Computed values

Formula	Case	Functional	Remark	Ionization energy averaged over both surfaces [eV]	Mean electron affinity of the two faces [eV]	Calculated E_gap (counting any surface states) [eV]
unsupported 12-cation-layer ZrO2 (210) slab cleaved from the antipolar Pbca phase	indexed with a = 10.1 Å, b = 5.3 Å, c = 5.1 Å, no adsorbates	one-shot HSE06 on r2SCAN+rVV10 orbitals and geometries	not checked against measurements; the k-mesh can miss a band edge	6.63	1.45	5.2